Compound & Theory & Remark & Index of refraction (n) for 633 nm light \\
\hline
amorphous In$_{0.69}$Sn$_{0.19}$Ga$_{0.12}$O$_{1.595}$ & r²SCAN with HSE06's shift & a learned potential made the glass & 2.090 \\
amorphous Sn$_{0.67}$Zn$_{0.33}$O$_{1.67}$ & r²SCAN with HSE06's shift & a learned potential made the glass & 2.078 \\
amorphous B$_{0.49}$Si$_{0.28}$La$_{0.23}$O$_{1.47}$N$_{0.11}$ & r²SCAN with HSE06's shift & a learned potential made the glass & 1.703 \\
amorphous Sn53Ga25In22 oxide & r²SCAN with HSE06's shift & a learned potential made the glass & 2.054 \\
amorphous La$_{2}$O$_{3}$-doped Al$_{2}$O$_{3}$ (22 mol% La$_{2}$O$_{3}$) & r²SCAN with HSE06's shift & a learned potential made the glass & 1.773 \\
amorphous In$_{2}$O$_{3}$-GeO$_{2}$-SnO$_{2}$ (molar ratio 42.9:40:17.1) & r²SCAN with HSE06's shift & a learned potential made the glass & 2.022 \\
amorphous Si$_{0.52}$La$_{0.35}$Al$_{0.13}$O$_{0.94}$N$_{0.55}$ & r²SCAN with HSE06's shift & a learned potential made the glass & 1.945 \\
amorphous SiO$_{2}$-La$_{2}$O$_{3}$ (molar ratio 78.8:21.2) & r²SCAN with HSE06's shift & a learned potential made the glass & 1.712 \\
amorphous Si$_{0.66}$H$_{0.34}$ (mass density 2.067 g cm⁻³) & r²SCAN with HSE06's shift & a learned potential made the glass; this method failed a lab check: refractive index & 3.607 \\
amorphous Zn44Sn29In27 oxide & r²SCAN with HSE06's shift & a learned potential made the glass & 2.100 \\
amorphous In$_{0.46}$Zn$_{0.32}$Sn$_{0.22}$O$_{1.45}$ & r²SCAN with HSE06's shift & a learned potential made the glass & 2.114 \\
amorphous SnO$_{2}$-SiO$_{2}$-MgO (molar ratio 62:22:16) & r²SCAN with HSE06's shift & a learned potential made the glass & 1.902 \\
amorphous In$_{2}$O$_{3}$-HfO$_{2}$-ZnO (molar ratio 38.9:38.9:22.2) & r²SCAN with HSE06's shift & a learned potential made the glass & 2.071 \\
amorphous C$_{27}$N$_{31}$Si$_{42}$ (mass density 2.677 g cm⁻³) & r²SCAN with HSE06's shift & a learned potential made the glass; this method failed a lab check: refractive index & 2.470 \\
amorphous ZnO-ZrO$_{2}$-In$_{2}$O$_{3}$ (molar ratio 68.4:26.3:5.3) & r²SCAN with HSE06's shift & a learned potential made the glass & 2.085 \\
amorphous SnO$_{2}$-In$_{2}$O$_{3}$-Ga$_{2}$O$_{3}$-ZnO (molar ratio 68.7:12:8.4:10.8) & r²SCAN with HSE06's shift & a learned potential made the glass & 2.068 \\